{"compound": "amorphous InGaZnO4 (cooled at 3 K/ps)", "system": "O atom (bonded to 2 Ga and 1 Zn; 3.25 Å from the defect) at an O vacancy holding one H (charge -1; as H on metal; the missing O was bonded to 1 In, 1 Ga and 2 Zn; nearest metals Ga at 1.2 Å, Ga at 1.7 Å, Ga at 2.8 Å, Zn at 3.0 Å and In at 3.3 Å)", "method": "HSE06 on r2SCAN geometries", "remark": "such values missed their lab check; a learned potential made the glass; it may ionize in a larger cell; metals trap two of the electrons, and in HSE06 such forms are almost never as stable as charge +1", "quadrupole coupling C_Q of ¹⁷O [MHz]": 5.21}
{"compound": "amorphous ternary oxide containing indium and gallium in a mole ratio of 1 to 1", "system": "O atom (bonded to 1 In and 3 Ga at 1.90 to 2.26 Å), sample 1, generated by quenching, no defect introduced", "method": "HSE06 on r2SCAN geometries", "remark": "such values missed their lab check; a learned potential made the glass", "quadrupole coupling C_Q of ¹⁷O [MHz]": -3.62}